DFT results

Mn1 Ti3 (space group Pm-3n) by PBEsol => energy of formation 0.06 eV/atom
Ga1 Mg1 Sb1 Te1 (space group R3m) by r2SCAN+rVV10 => energy of formation -0.57 eV/atom
B2 O5 Te1 (space group C2) by r2SCAN => energy of formation -1.95 eV/atom
Na5 Ni3 O8 (space group C2/m) by r2SCAN => energy of formation -1.35 eV/atom